Computed values

1L-MoSSe (Se side down) supported on NbN (100) was studied in r2SCAN+rVV10, where its work of separation without relaxation equals 0.931 J/m^2, its height of the monolayer above the substrate surface equals 2.88 Å, its WF of the contact equals 3.19 eV and its vacuum level shift on adding the 2D layer equals 1.54 eV.
Within r2SCAN+rVV10, 1L-SnS2 supported on RuAl (110) (remark: the sheet didn't stay whole) is found to have a work of separation without relaxation of 5.45 J/m^2, a height of the monolayer above the substrate surface of 1.81 Å, a WF of the contact of 4.85 eV and a vacuum level shift on adding the 2D layer of 0.946 eV.
1L-α-In2Se3 (octahedral In down) supported on 1T-TaS2 was studied in r2SCAN+rVV10, where its work of separation without relaxation equals 0.261 J/m^2, its height of the monolayer above the substrate surface equals 3.30 Å, its WF of the contact equals 5.20 eV and its vacuum level shift on adding the 2D layer equals -1.14 eV.
Within r2SCAN+rVV10, monolayer PtSe2 on Ni(100) is found to have a work of separation without relaxation of 1.86 J/m^2, a height of the monolayer above the substrate surface of 2.06 Å, a WF of the contact of 5.10 eV and a vacuum level shift on adding the 2D layer of -0.0614 eV.
monolayer SnO on Co(0001) was studied in r2SCAN+rVV10, where its work of separation without relaxation equals 1.55 J/m^2, its height of the monolayer above the substrate surface equals 2.33 Å, its WF of the contact equals 5.01 eV and its vacuum level shift on adding the 2D layer equals -1.23 eV.
monolayer MoS2 on Hf(0001) was studied in r2SCAN+rVV10 (remark: the sheet didn't stay whole), where its work of separation without relaxation equals 3.31 J/m^2, its height of the monolayer above the substrate surface equals 1.77 Å, its WF of the contact equals 4.57 eV and its vacuum level shift on adding the 2D layer equals 0.370 eV.
1L-GaS supported on CoSi2 (111) was studied in r2SCAN+rVV10, where its work of separation without relaxation equals 0.274 J/m^2, its height of the monolayer above the substrate surface equals 3.36 Å, its WF of the contact equals 5.30 eV and its vacuum level shift on adding the 2D layer equals -0.201 eV.
1L-SnS supported on PdTe2 was studied in r2SCAN+rVV10, where its work of separation without relaxation equals 0.396 J/m^2, its height of the monolayer above the substrate surface equals 3.13 Å, its WF of the contact equals 4.81 eV and its vacuum level shift on adding the 2D layer equals -0.425 eV.